- YNi2B (P6222): r2SCAN meta-GGA mean ε2 over 800–2500 nm (interband only, no Drude term) 39